First-principles data

formula, space group, case, theory, remark, result
baddeleyite (ZrO₂), -, "diffusion of interstitial ruthenium, path: the lowest for long-range travel along one line, charge +4", r2SCAN, not checked against measurements, activation energy for migration 2.93 eV
HF adsorbed on bare GaSb(110), -, "coverage 0.63 per nm², intact", HSE06-D3//r²SCAN+rVV10, the same calculation in r2SCAN+rVV10 missed its lab check, E_ads (negative for stable adsorption) -0.40 eV
BaPtSi, "P2₁3, #198", r²SCAN geometry, r²SCAN+SOC + Boltzmann transport with a constant mean free path, the same calculation in r2SCAN missed its lab check, effective carrier density derived from the magnitude of the averaged Hall coefficient at 295 K 0.467 ×10²² cm⁻³; Hall-effect mobility at 295 K per nm of carrier mean free path 2.91 cm²/Vs
a-Al₂O₃ with a surface OH coverage of 7.2 per nm², -, "reaction [C4H11O3Si]* + Mo(CO)6 → [C4H11O3Si]Mo(CO)5* + CO at a full inhibitor layer of butyltrihydroxysilane (bound by Si(nBu)(OH)3 + OH* → SiC4H11O3* + H2O; 3.6 per nm²), less one molecule per cell,, in-plane cell area 1.11 nm², pressure of the gas 10 Pa", transition-state theory on HSE06-D3(BJ)//r²SCAN+rVV10, not checked against measurements; one patch of a glass that a learned potential made; the reference layer relaxed to a lower form; the slab has a lower form; with estimated vibrations, "base-10 logarithm of the per-site net rate in s⁻¹ at 150 °C, assuming no competing reactions -8.3; base-10 logarithm of the per-site net rate in s⁻¹ at 250 °C, assuming no competing reactions -6.7; base-10 logarithm of the per-site net rate in s⁻¹ at 350 °C, assuming no competing reactions -5.6"
product complex (PC) for the ligand exchange ZrF₄(g) + SiH₂Cl₂(g) → ZrClF₃(g) + SiH₂ClF(g), -, 2S+1 = 1, ωB97X-D3(BJ), -, "entropy difference ΔS vs. free reactants (298 K, 1 bar) -136.3 J/(mol K); net charge of the first reactant fragment from Hirshfeld population analysis -0.05 e"
an adlayer of atomic Ru on Ru(0001), -, 1.02 nm² cell, rev-vdW-DF2, not checked against measurements, "average formation energy per adsorbate with respect to solid Ru, 1.0 adsorbates/nm² 1.34 eV; average formation energy per adsorbate with respect to solid Ru, 15.7 adsorbates/nm² 0.01 eV"
gas-phase dissociation ZnCl(hfac)⁺ → Zn(hfac)⁺ + Cl, -, hfac: hexafluoroacetylacetonato, ωB97M-V//ωB97X-D3(BJ), not checked against measurements, dissociation energy (T = 0 K) 2.29 eV
unmodified TiN (100) surface, -, "ordered monolayer of the thiol C12H26S (R-SH → RS* + ½ H2, R = dodecyl), areal density 3.2 nm⁻², 2-molecule supercell", BEEF-vdW on rev-vdW-DF2 geometries, this kind of calculation missed its lab check; such changes were mostly too negative, work function shift ΔΦ on coating 0.95 eV
gas-phase dissociative attachment (e + ZrF(OH)₃ → OH⁻ + ZrF(OH)₂), -, -, ωB97M-V//ωB97X-D3(BJ), not checked against measurements, thermodynamic threshold (T = 0 K) 3.73 eV
[Co(C₆H₄N₃)(H₂O)₅]⁺ in aqueous solution, -, "octahedral, quartet, ligand bound by 1 ring N; ligand, in any protonation state: benzotriazole", B3LYP-D4/C-PCM with no outer waters, -, bond distance d(O–H) for the H with the most positive atomic charge 0.971 Å; ZPE 574.9 kJ/mol; CN(Co) 6
a-TiO₂ with a surface OH coverage of 4.1 per nm², -, "tetrakis(dimethylamido)hafnium adsorbed on a full inhibitor layer of acetic acid (bound by AcOH + OH* → C2H3O2* + H2O; 4.1 per nm²), 1.46 nm² surface unit cell", r²SCAN+rVV10, not checked against measurements; one patch of a glass that a learned potential made, molecular adsorption energy (negative if bound) -0.95 eV
wz-GaN with a cation-site Y concentration of 33.3%, -, "(0001) thin film under +2% biaxial strain, one quasirandom Ga₃₂Y₁₆N₄₈ supercell", r²SCAN+rVV10, -, effective number of nearest neighbors of Ga 3.9; mean bond distance of Ga to its bonded neighbours 1.987 Å; effective number of nearest neighbors of Y 4.1; mean bond distance of Y to its bonded neighbours 2.253 Å; effective number of nearest neighbors of N 3.6; mean bond distance of N to its bonded neighbours 2.038 Å
"amorphous WO₃ surface bearing 4.1 OH groups per square nanometer, a model of the native oxide on W metal", -, "tricarbonyl(trimethylenemethane)ruthenium adsorbed on a full inhibitor layer of butylphosphonic acid (bound by BuPO3H2 + OH* → PC4H10O3* + H2O; 1.4 per nm²), less one molecule per cell,, 1.46 nm² surface unit cell", rev-vdW-DF2//r²SCAN+rVV10, not checked against measurements; one patch of a glass that a learned potential made, molecular adsorption energy (negative if bound) -0.62 eV
amorphous In-Ga-Zn oxide (In:Ga:Zn = 1:3:2), -, "O atom (bonded to 1 In and 2 Ga at 1.90 to 2.07 Å), defect-free, quenched sample 7", LAK on r²SCAN geometries, such values missed their lab check; a learned potential made the glass, C_Q (e²qQ/h) of ¹⁷O 4.47 MHz
tetragonal (P42/nmc) ZrO2 with Ca on 3.12% of the cation sites and compensating vacancies on 1.56% of the O sites, -, "clamped to the polar phase's (111) plane at -1% biaxial strain, in its own lowest orientation, one quasi-random Zr31CaO63 cell", PBEsol, the same calculation in r2SCAN+rVV10 missed its lab check, energy referenced to the polar Pca21 film 7.6 meV per formula unit
the reaction HI* → H* + I* on Si-terminated Mo3Si(110), -, -, rev-vdW-DF2, -, d(I–H) at the transition state for the bond being cleaved 1.72 Å; TS imaginary mode frequency with a frozen slab (absolute value) 461 cm⁻¹; q_Bader(ads) at the TS -0.03 e; ZPE difference between transition state and initial state -0.05 eV